Simulation summary

* α-Ga2O3 [R-3c], Ta on Ga's site, charge +2, no free-carrier scattering, 1e20 defects/cm³, averaged over directions: PBEsol (partly with r2SCAN force constants) + T-matrix and Boltzmann transport (remark: the same calculation in r2SCAN missed its lab check on dopants that give free carriers; the defect's scattering is probably a little low) lattice thermal conductivity (LTC) at T = 200 K 18.7 W m⁻¹ K⁻¹, lattice thermal conductivity (LTC) at T = 400 K 9.28 W m⁻¹ K⁻¹, lattice thermal conductivity (LTC) at T = 600 K 6.38 W m⁻¹ K⁻¹
* complexation reaction [Bi(H2O)8]³⁺ + C2H7NO = [Bi(C2H8NO)(OH)(H2O)5]³⁺ + 2 H2O in water, ligand, in any protonation state: ethanolamine: ωB97M-V/C-PCM//B3LYP-D4 with no outer waters (remark: the same calculation in ωB97M-V/SMD missed its lab check) log10 of the association constant at 25 °C 9.2
* gaseous trifluoroacetic acid (CF3COOH), O atom (bonded to C), isolated molecule: HSE06 ΔSCF on r2SCAN+rVV10 geometries O 1s binding energy (referenced to the vacuum level, calibrated to one measured line) 539.50 eV, O 1s BE shift from O with 2 bonded H neighbors in H2O vapor -0.40 eV
* amorphous HfO2, reaction Hf-O + H2 → Hf-H + H-O of one molecule with one Hf-O bond, at one 2.2 Å bond picked as typical, with the attacked Hf bonded to 8 O, and the leaving O to 3 Hf at angles of 103° and 144° to the bond, in the product: r2SCAN+rVV10 (remark: a learned potential made the glass; other bonds change too; the attacked bond doesn't fully break) Bader charge on Hf at the site of attack 2.60 e, net Bader charge on the departing O -1.32 e, AIM charge on the attacking hydrogen atom from the reactant molecule -0.56 e, Bader charge on the transferred H atom 0.63 e
* 4H-CSi [P6_3mc], H-vacancy pair (H_i–V_C), 4H polytype, charge 0, spin 1/2, on the quasi-cubic site of C, about Cs symmetry, nucleus: Si with 4 C at 1.87 to 1.90 Å, 3.02 Å from the atom with the most spin, mean of 2 alike: hybrid DFT (HSE06) (remark: the isotropic part lacks core polarization) smallest-magnitude principal value of the ²⁹Si hyperfine tensor -13.9 MHz, middle principal silicon-29 HFC value by magnitude -14.2 MHz, largest-magnitude principal component of A(²⁹Si) -18.9 MHz
* Ti solute at a symmetric Σ11 (113)/[1-10] tilt boundary in BCC Mo, 1.01 solute atoms per nm²: DFT (r2SCAN) (remark: this method missed its lab check) impurity segregation energy at its preferred segregation site, relative to its preferred site in bulk molybdenum (negative if bound) -0.28 eV
* Ru in place of one N atom in the top plane of the TiN(100) surface, Ru relaxes off the site: BEEF-vdW on rescaled rev-vdW-DF2 geometries (remark: the same calculation in rev-vdW-DF2 missed its lab check on pure metals) substitution energy (Ru taken from solid Ru, N returned to gaseous NH3 minus 3/2 H2) 3.00 eV, E_seg (vs. equivalent site 4.3 Å deep, negative when this site is preferred) -4.15 eV
* reaction Al(Me-amd)(CH3)* → Al(CH3)* + Me-amd* on Rh(111), Me-amd: N,N'-dimethylacetamidinate: optB88-vdW//rev-vdW-DF2 (remark: this method puts whole depositions too far uphill) reaction energy at infinite separation of the adsorbed species 0.32 eV
* the gas-phase dissociative ionization e⁻ + TiEtCl3 → TiEtCl2 + Cl⁺ + 2 e⁻: r2SCAN-D4//ωB97X-D3(BJ) (remark: not checked against measurements) minimum energy thermochemically required for the reaction at 0 K 17.50 eV
* F/RuAl(110) with 8.0 F atoms nm⁻² adsorbed on the originally clean surface, removal of one surface atom as RuF5(g), 1.00 nm² cell: RPBE//r2SCAN+rVV10 (remark: not checked against measurements; a rebuilt layer, which a real surface needn't reach; an upper bound; its electronic state is in doubt; r2SCAN+rVV10's magnetism here may be an artefact) removal energy at the easiest site found, with any ligands taken from the surface 12.41 eV
* SbF3⁺ formation from gas-phase SbF4 (e⁻ + SbF4 → SbF3⁺ + F + 2e⁻): B2GP-PLYP-D3(BJ)//ωB97X-D3(BJ) (remark: not checked against measurements) minimum energy thermochemically required for the reaction at 0 K 13.59 eV
* interstitial H2 molecule in amorphous In-Ga-Zn oxide (In:Ga:Zn = 2:3:1), Fermi level at the conduction band minimum, against H2 gas: DFT (r2SCAN) (remark: a learned potential made the glass; not checked against measurements) standard deviation σ of the defect formation energy over sites neighbouring voids for intact H2 in the 0 charge state 0.15 eV
* decomposition of adsorbed IrF to adsorbed atomic Ir and F on silicon-terminated IrSi(011) (b < a < c axis convention): RPBE//rev-vdW-DF2 (remark: the saddle has no imaginary mode on a rigid slab; an earlier saddle may be higher) activation energy from the adsorbed reactant 0.46 eV
* a-GaZnO (Ga:Zn = 1:2), Ga atom (bonded to 4 O; 3.39 Å from the defect) at interstitial H (charge -1; as H on metal; nearest metals Zn at 1.6 Å, Zn at 1.8 Å, Zn at 2.8 Å, Zn at 3.2 Å and Ga at 3.3 Å): LAK on r2SCAN geometries (remark: such values missed their lab check; a learned potential made the glass; usually not the lowest form at this charge; includes a lasting rearrangement of the glass) gallium-71 quadrupolar coupling C_Q 20.0 MHz
* third transition state in the aqueous cleavage of the Si-O bond of SiF3-OAs(OH)2 (a cluster model of arsenic-doped oxide) by OH⁻, 3 further explicit waters, etchant at 1 mol/L, associative path; at this point: 3 H transfers: B3LYP-D4/C-PCM Si–O_LG distance (LG: leaving group) 1.821 Å, imaginary-mode frequency ν_i (magnitude) 666 cm⁻¹
* elementary reaction Ta(NH)F* + H* → Ta(NH)* + HF* on ε-TaN(10-11) with N termination: harmonic transition-state theory on r2SCAN+rVV10//rev-vdW-DF2 (remark: the same calculation in rev-vdW-DF2 missed its lab check on barriers; a reactant or product has no intact minimum) log10 k_fwd (s⁻¹ per site, unit coverages) at 200 °C -28.8, log10 k_fwd (s⁻¹ per site, unit coverages) at 300 °C -21.3, log10 k_fwd (s⁻¹ per site, unit coverages) at 400 °C -16.0
* an isolated pair of neutral He and Ge atoms, lowest electronic state found: scalar-relativistic r2SCAN ε_HOMO(R = 2.2 Å) -4.64 eV, ε_HOMO(R = 2.4 Å) -4.66 eV
* gas-phase dissociation Si(OEt)3⁻ → Si(OEt)2⁻ + OEt: ωB97M-V//ωB97X-D3(BJ) (remark: not checked against measurements; a structure keeps a stray imaginary mode) E_diss at 0 K 4.50 eV
* amorphous phase of In-Ga-Zn-O with 1:3:2 cation stoichiometry, Ga atom (bonded to 4 O; 3.36 Å from the defect) at an O vacancy holding two H (charge 0; as two H on metals; the missing O was bonded to 2 In, 1 Ga and 1 Zn; nearest metals In at 1.6 Å, Ga at 1.8 Å, Zn at 2.7 Å, In at 3.3 Å and Ga at 3.8 Å): DFT (r2SCAN) (remark: not checked against measurements; a learned potential made the glass; the structure isn't a minimum in HSE06; includes a lasting rearrangement of the glass; with the core hole its sign may differ) initial-state ΔBE(Ga 1s) vs. the Ga mean in the defect-free film 0.19 eV, initial-state chemical shift of the Ga 1s XPS binding energy from the same atom's defect-free value 0.27 eV
* InGaZnO4 with an amorphous structure, O atom (neighbours Ga at 1.86 Å (which has 4 O), In at 2.22 Å (4 O), In at 2.25 Å (6 O); 2.78 Å from the defect) at an O vacancy (charge +1; the missing O was bonded to 2 In and 2 Zn; nearest metals In at 2.1 Å, Zn at 2.4 Å, In at 2.4 Å, Zn at 2.8 Å and Zn at 3.8 Å): HSE06 on r2SCAN geometries (remark: not checked against measurements; a learned potential made the glass; it may ionize in a larger cell; this form is never the stable one in HSE06) contact hyperfine parameter for O-17 -147 MHz, principal value of A(¹⁷O) with the smallest magnitude -138 MHz, principal value of A(¹⁷O) with the second-largest magnitude -139 MHz, ¹⁷O HFC tensor principal value of greatest magnitude -164 MHz
* a-SiO2 on a-InGaZnO4 (model 2), Zn atom (bonded to 3 O at 1.86 to 1.91 Å; 0.9 Å into the amorphous InGaZnO4 from the interface) in a stack: hybrid DFT (HSE06) (remark: one small model of the interface) IAO-derived net atomic charge q(Zn) in the ground state 1.52 e
* gaseous SnCl2(C2H4), name: dichloro(ethylene)tin: ωB97M-V//ωB97X-D3(BJ) (remark: not checked against measurements) vertical ionization energy 9.46 eV, adiabatic ionization energy 8.95 eV, vertical EA 0.57 eV, adiabatic electron affinity EA_ad (anion fragments into a weakly bound complex) 1.41 eV, vertical electron detachment energy of the weakly bound anionic fragment complex 1.85 eV
* breakup of the free negative ion TeI3⁻ into TeI2⁻ and I fragments: ωB97M-V//ωB97X-D3(BJ) (remark: not checked against measurements) E_diss at 0 K 1.59 eV
* amorphous phase of In-Ga-Zn-O with 1:3:6 cation stoichiometry, O atom (bonded to 4 Zn; 3.62 Å from the defect) at an O vacancy (charge +2; the missing O was bonded to 1 Ga and 3 Zn; nearest metals Zn at 1.9 Å, Zn at 2.4 Å, Ga at 2.8 Å, Zn at 3.0 Å and Zn at 3.1 Å): DFT (r2SCAN) (remark: such values missed their lab check; a learned potential made the glass) ¹⁷O quadrupolar coupling constant C_Q 2.24 MHz, η (EFG) 0.78
* aqueous cleavage of the Si-Si bond of Si(OSiH3)(SiH3)2-SiH3 (a cluster model of silicon under its native oxide) by HF, 3 further explicit waters, etchant at 1 mol/L, associative path: ωB97M-V/SMD//B3LYP-D4 (remark: this method missed its lab check) reactant-complex free energy at 25 °C, referenced to the free reactants 30.9 kJ mol⁻¹, Gibbs activation energy ΔG‡ of TS1 measured from the separate reactants (2 H transfers with formation of the Si-F bond, 25 °C) 67.0 kJ mol⁻¹, G(adduct intermediate) − G(separated reactants) at 25 °C 56.2 kJ mol⁻¹, ΔG‡ of TS2 for Si–Si scission with 2 H transfers at 25 °C, measured from the separated reactants 97.0 kJ mol⁻¹, G(product complex) − G(separated reactants) at 25 °C -76.5 kJ mol⁻¹
* beta-N4Si3, Os at the Si position, net spin 0 μB at charge 0 and 1 μB at charge -1: HISS configuration-coordinate difference ΔQ between the q = 0 and q = -1 equilibrium geometries 2.06 amu^½ Å, maximum ionic displacement between the 0 and -1 charge states 0.15 Å
* [MoO2(C6H5O7)(OH)]²⁻ in aqueous solution, octahedral, singlet, ligand bound by 1 alcohol O and 2 carboxyl O, protonated at carboxyl O; ligand, in any protonation state: citrate: B3LYP-D4/C-PCM with 12 explicit outer waters mean bond length from Mo to the ligand's alcohol O 1.966 Å, average Mo–O bond distance for coordinated carboxy groups 2.282 Å, average Mo–O(oxo) bond length 1.719 Å, mean Mo–OH bond distance 1.904 Å, count of donated hydrogen bonds to outer-sphere water 1, no. of H-bonds accepted from outer H₂O 9
* InP [F-43m], B on In's site at the P core of the Lomer edge dislocation, Burgers vector 1/2⟨110⟩, line along ⟨110⟩, glide plane (001), core structure: 5/7 ring, one defect per 16.7 Å of line: DFT (r2SCAN) (remark: the crystal between the cell's cores is strongly sheared) nearest-neighbour distance of B in the bulk, charge state 0 2.09 Å, Löwdin atomic charge on B in the bulk (q = 0) -0.35 e, bulk defect relaxation volume (q = 0) -37.3 Å³
* reaction Ir(MeCp)(chd)* → Ir(MeCp)* + chd* on Ir(211), chd: 1,3-cyclohexadiene: harmonic transition-state theory on optB88-vdW//rev-vdW-DF2 (remark: the same calculation in rev-vdW-DF2 missed its lab check on barriers; DFT didn't follow the whole path; an earlier saddle may be higher) log₁₀ of the forward rate constant k_f (s⁻¹) at 200 °C 7.2, log₁₀ of the forward rate constant k_f (s⁻¹) at 300 °C 8.2, log₁₀ of the forward rate constant k_f (s⁻¹) at 400 °C 8.9, log10 of the reverse rate coefficient in s⁻¹ per surface site at 300 °C, for unit coverages of the reacting species -5.7, log10 of the reaction probability per incident gas molecule at 300 °C 0.0
* unsupported w-GaN(10-10) film (P6_3mc, 6 cation layers), 2×1 cell, with 2 HF taken up on each face per 33 Å² cell: one-shot HSE06 on r2SCAN+rVV10 orbitals and geometries (remark: not checked against measurements; sensitive to the arrangement of H; the k-mesh can miss a band edge) electron affinity from the bulk CBM, averaged over both surfaces 5.36 eV
* methylated amorphous SiO2 (a model of SiOCH), with 2.8 Si-CH3 and 1.4 OH per nm², reaction O-H* + Ru(EtCp)2 → O-Ru(EtCp)* + EtCpH (Ru(EtCp)2 = bis(ethylcyclopentadienyl)ruthenium) at a full inhibitor layer of 1,3-dimethylimidazol-2-ylidene (bound by IMe + H* → C5H9N2*; 0.7 per nm²), 1.45 nm² cell, gas at 10 Pa: transition-state theory on r2SCAN+rVV10 (remark: not checked against measurements; one patch of a glass that a learned potential made; the slab may have a lower form; with estimated vibrations) log10 of the desorption rate constant of the gaseous product in s⁻¹ at 250 °C 4.4, log10 of the fraction of impinging molecules that react at 250 °C -20.1
* the gas-phase dissociative electron attachment e⁻ + GaCl2(NSi2H6) → GaCl(NSi2H6)⁻ + Cl: CCSD(T)//ωB97X-D3(BJ) (remark: not checked against measurements) minimum energy thermochemically required for the reaction at 0 K 1.36 eV